Calculated properties

| Crystal | Space group | System | Theory | Result |
|---|---|---|---|---|
| ordered PbZr<sub>0.5</sub>Ti<sub>0.5</sub>O<sub>3</sub> | Pmm2, orthorhombic | - | mBJ | electron effective mass 1.55 m0 |
| HfTiN2 | C2/m | on the lattice of HfZrN2 | DFT-r2SCAN | mean nearest-neighbor separation 2.236 angstrom; mean distance d<sub>avg</sub> of the 6 nearest atoms from the Ti site 2.272 angstrom |
| MnFe<sub>3</sub> | R-3m, rhombohedral | -0.5% biaxial strain parallel to (11-20) | DFT-PBEsol | lattice parameter c 2.388 angstrom; D<sub>calc</sub> 8.549 g/cm^3; mean nearest-neighbor separation 2.388 angstrom; minimum first-shell distance around Mn 2.388 angstrom; maximum first-shell bond length around manganese 2.425 angstrom; strain perpendicular to the (11-20) plane 0.368 % |
| Ba<sub>2</sub>InVO<sub>6</sub> | P4/mmm, tetragonal | - | DFT-PBEsol | N(E) within ~0.2 eV of E<sub>F</sub> 0.082 states/eV per atom; modulus of rigidity (Hill average) 81.91 GPa; modulus of elasticity (Hill average) 205.8 GPa; elastic stiffness coefficient c<sub>11</sub> 260.1 GPa; elastic stiffness coefficient c<sub>12</sub> 91.93 GPa; elastic stiffness coefficient c<sub>13</sub> 82.62 GPa |